Computed values

| Compound | Symmetry | System | Functional | Remark | Result |
|---|---|---|---|---|---|
| SiMe3(NMe2) adsorbed on fluorinated bixbyite In2O3(111), with 3.4 bridging F per nm² | - | coverage 0.56 per nm², reacted: split into SiC4H12N (on O) and CH3 (on O), 1 Si-C bond opened | RPBE-D3//r²SCAN+rVV10 | not checked against measurements; electrons probably enter the slab's conduction band, so it's sensitive to the cell and method; other products may be lower | reactive adsorption energy relative to the gas-phase molecule (negative = exothermic) -0.82 eV |
| SiHCl3 on an otherwise clean W(110) surface | - | coverage 0.88 per nm², intact | rev-vdW-DF2 | at best metastable, as a reacted form is lower in r2SCAN+rVV10 | min. d(Cl–W), adsorbate Cl to surface W 2.80 Å |
| bare Ru(0001) | - | tricarbonyl(trimethylenemethane)ruthenium adsorbed on a full inhibitor layer of 1,2,4-triazole (bound by triazole → C2H3N3*; 3.8 per nm²), 1.57 nm² cell | r²SCAN+rVV10 | not checked against measurements; the adsorbed precursor has a lower state, perhaps behind a barrier | molecular ΔE_ads (negative for binding) -0.73 eV |
| Li/1H-WSe2 free-standing monolayer with one Se2 double vacancy, both Se atoms of a column removed (one Li atom) | - | - | RPBE on r²SCAN+rVV10 geometries | the same calculation in r2SCAN+rVV10 missed its lab check | binding energy at the most stable site, relative to the free atom (positive = bound) 1.80 eV; energy of the lowest-energy site referenced to the adatom on the pristine sheet -1.12 eV |
| aqueous [MoO3(C2H5O2)]⁻ | - | tetrahedral, singlet, ligand bound by 1 alcohol O, protonated at alcohol O; ligand, in any protonation state: ethylene glycol | B3LYP-D4/C-PCM with no outer waters | - | highest harmonic frequency 3622 cm^-1 |
| gas-phase reaction Ti(tBu)(NMe2)3 → TiH(NMe2)3 + Me2C=CH2 | - | - | CCSD(T)//PBE0-D3(BJ) | not checked against measurements | reaction enthalpy change, ΔH_rxn (298 K) 95.7 kJ mol⁻¹ |
| V_O with 2 N substituting for 2 adjacent O, near the amorphous Al2O3/amorphous InGaZnO4 interface | - | 0.6 Å into the amorphous Al2O3 from interface 1 | HSE | one site in one model; a nearby site is lower; a lower state of another sort isn't counted; the defect moves or rebonds away from this site; includes a wider rearrangement of the stack; this method missed its lab check | (+4/+1) charge transition level above the VBM of amorphous InGaZnO4 1.78 eV; (+4/0) charge transition level above the VBM of amorphous InGaZnO4 1.76 eV |
| SiF3-N(SiH3)2 + HCl reaction in water (Si–N bond breaking, silicon nitride cluster model) | - | 3 further explicit waters, etchant at 1 mol/L, its parts already together, an alternative to the lowest path found, associative path | DLPNO-CCSD(T)/CBS//B3LYP-D4 plus ωB97M-V/SMD solvation | this method missed its lab check; ωB97M-V's Si-N barriers are far below those from measured etch rates | Gibbs free energy of activation ΔG‡ at 25 °C for the greatest climb from the reactants or any previously reached minimum 60.5 kJ mol⁻¹ |
| clean Mo(110) | - | O atom (bonded to C, and to 2 Mo of the surface; one of 2 alike) of intact adsorbed CO2, coverage 0.89 per nm² | r²SCAN ΔSCF on r²SCAN+rVV10 geometries | at best metastable, as a reacted form is lower | BE(O 1s) relative to the Fermi edge with single-line experimental calibration 531.00 eV |
| silicon (Si) | Fd-3m | ordered alloy with Mg substituting for 1 of 16 Si atoms, neutral Si15Mg cell of symmetry F-43m, in shear on (111) along [11-2], other stresses relaxed | r²SCAN | not checked against measurements; the functionals may not fail in the same way; earlier instabilities weren't tested | ideal shear strength (first maximum of the true stress) 6.15 GPa; engineering shear strain γ at the ideal shear strength 28 %; relative change in ideal shear strength τ_max vs. the pure host -35.0 % |
| gas-phase reaction e + SiOCl → SiO + Cl⁺ + 2e | - | - | B2GP-PLYP-D3(BJ)//ωB97X-D3(BJ) | not checked against measurements | thermochemical threshold at 0 K 14.71 eV |
| 180° domain wall on (010) in polar orthorhombic (Pca21) ZrO2 | - | with the tetragonal pattern reversed and the polar layers in register, which is locally Pbca | r²SCAN | not checked against measurements | domain wall formation energy (DWE) -10.8 mJ/m²; E_b for moving the whole wall by one step via oxygen crossing the cation plane 190.6 mJ/m²; ΔP across the domain wall (oxygen crossing the cation plane) 135.9 μC/cm² |
| amorphous Si3N4 with NH2 and NH surface densities of 4.3 and 4.3 nm⁻² | - | etch step (*N)3Si(NH2) + HF(g) + H2O(g) → (*N)3SiF + H2O(g) + NH3(g) (HF replacing NH2, with H2O as the proton's relay), at the Si that starts bonded to N at 1.72, N at 1.75, N at 1.77 and N at 1.77 Å, whose 1.72 Å bond breaks, 1.16 nm² cell | HSE06-D3(BJ)//r²SCAN+rVV10 | r2SCAN+rVV10 missed its lab check on barriers; a barrierless path may exist; a higher saddle may lie on the way; its edge-sharing tetrahedra may be unusually reactive; one patch of a glass that a learned potential made; one site of one small amorphous model; the saddle covers only a later part of the step; the saddle covers only part of the step; the surface is metastable, as it has a lower form | reverse barrier from the adsorbed products 1.37 eV |
| gas-phase reaction HfF → Hf + F | - | - | PBE0-D3(BJ) | spin-orbit coupling is treated only roughly | d_reactant(Hf-F), leaving ligand 1.850 Å; cumulative Wiberg-Mayer bond order of the leaving ligand to the remaining fragment 1.03; inverse compliance constant of the breaking bond 472 N/m; q_Bader(leaving ligand) in the reactant -0.72 e; non-ZPE-corrected dissociation energy to fragments in their unrelaxed geometries 656 kJ mol⁻¹ |
| rhombohedral silver antimony telluride | - | r2SCAN structure | GGA-PBEsol | without dispersion, so weakly bound layers or chains may lie too far apart; the lattice has imaginary phonons at 295 K in one or more functionals | ρ₀λ product along a (constant mean free path approximation) 30.4 ×10⁻¹⁶ Ω m²; ρλ along the c axis at constant λ 31.4 ×10⁻¹⁶ Ω m²; resistivity-mean free path product ρλ in the constant-λ approximation (from the orientationally averaged conductivity) 30.7 ×10⁻¹⁶ Ω m² |
| fluorosilicate glass (SiOF) with 7% F (modelled as Si36F8O68) | - | one H2 molecule, at one cell's lowest site, centred 3.13 Å from the nearest atom of the undisturbed glass, closest contact H to O 2.97 Å | r²SCAN on r²SCAN+rVV10 geometries | not checked against measurements; the glass is a bond-switching model | solution energy (relative to the free gas, negative if bound) -0.04 eV |
| electron attachment to an isolated TaO(NH2)2 molecule with dissociation into neutral TaO(NH2) and the NH2⁻ anion | - | - | CCSD(T)//ωB97X-D3(BJ) | not checked against measurements | thermochemical threshold at 0 K 3.78 eV |
| the gas-phase reaction TiCp2(OMe)2 → TiCp2(OMe) + OMe | - | - | ωB97M-V//PBE0-D3(BJ) | not checked against measurements; unsure, as CCSD(T) disagrees | bond dissociation enthalpy, ΔH_298 258.7 kJ mol⁻¹; reaction Gibbs free energy at 298 K and 1 bar 201 kJ mol⁻¹; reaction Gibbs free energy at 500 K and 1 bar 163 kJ mol⁻¹; reaction Gibbs free energy at 700 K and 1 bar 125 kJ mol⁻¹ |
| zinc-blende SiGe | F-43m | Zn_{Si} defect, an ordered alloy, in its lowest form at each charge | HSE | a charge isn't stable at this strain; not checked against measurements | charge transition level ε(0/-1) relative to the VBM at +2% biaxial strain in the (001) plane, most favorable defect orientation -0.025 eV |
| loss of one H atom from adsorbed CH2CHCHCHO to the Rh(211) surface, leaving CH2CHCHCO* and H* | - | - | rev-vdW-DF2 | - | breaking C-H bond distance at the TS 1.60 Å; ν_imag of the transition state (magnitude, slab frozen) 733 cm^-1; net charge on the adsorbate at the saddle point (Bader partitioning) -0.49 e; zero-point energy contribution to the forward activation barrier -0.17 eV |
| In3AlAs4 | P-43m | Si on Al's site, an ordered alloy, in the growth that favours it most, with chemical potentials relative to the elements of -0.14 eV for Si and -1.13 eV for Al | r²SCAN+rVV10 with HSE06 band edges + a hydrogenic model with r²SCAN's band mass | not checked against measurements | formation energy in the 0 charge state with the Fermi level at the valence band maximum 0.64 eV |
| Sn at the Mo(001)/TiN(001) coincidence interface | - | one solute atom per 0.79 nm², matched at 8:9 surface cells, rotated by 45°, TiN strained by -0.7% and -0.7% | RPBE | the same calculation in r2SCAN missed its lab check; an idealized interface, with no sites tried inside the TiN | Rice-Wang strengthening energy per solute atom (positive = strengthening, negative = embrittling), solute remaining on the TiN surface 1.12 eV |
| dissociative electron capture by gaseous InH3(AsH3) to give InH2(AsH3)⁻ and atomic hydrogen | - | - | ωB97M-V//ωB97X-D3(BJ) | not checked against measurements | thermochemical threshold at 0 K 1.79 eV |
| the reaction Mo(CO)2* → Mo(CO)* + CO* on Si-terminated hexagonal MoSi2(10-11) | - | - | harmonic transition-state theory on RPBE//rev-vdW-DF2 | the surface itself rearranges; only an estimate, as no saddle converged | lg(k_fwd/s⁻¹) at 200 °C 6.8; lg(k_fwd/s⁻¹) at 300 °C 7.8; lg(k_fwd/s⁻¹) at 400 °C 8.5 |